Simulation summary

r2SCAN ΔSCF on r2SCAN+rVV10 geometries run on α-cristobalite SiO2(101) with 4.9 Q³ silanols/nm², C atom (in C4H10GaO3; bonded to 2 H, O and C) of the adsorbed product of the step O-GaEt2* + O3 → O-GaEt(OOOEt)* (earlier: GaEt3 binds at O-H and loses Et as C2H6), coverage 0.61 per nm² (remark: not checked against measurements; the product may have lower forms) finished: core-level C 1s binding-energy shift (relative to C bonded to 3 H and C in gaseous GaEt3) = 1.06 eV, initial-state part of the C 1s shift (relative to C bonded to 3 H and C in gaseous GaEt3) = 1.85 eV, final-state (screening) part of the C 1s shift (relative to C bonded to 3 H and C in gaseous GaEt3) = -0.79 eV
PBEsol ΔSCF on r2SCAN+rVV10 geometries run on HfO2(-111) (monoclinic, hydroxylated, 2.3 terminal OH nm⁻² + 2.3 bridging OH nm⁻²), C atom (in C4H12N2Sb; bonded to 3 H and N; 1.2 Å above the adsorbate-free surface's top heavy atom) of the adsorbed product of the step O-H* + Sb(NMe2)3 → O-Sb(NMe2)2* + HNMe2, coverage 0.76 per nm² (remark: not checked against measurements; the product may have lower forms; less sure, as electrons probably drifted into a level that the hole pulls down) finished: core-level C 1s binding-energy shift (relative to C bonded to 3 H and N in gaseous Sb(NMe2)3) = -0.59 eV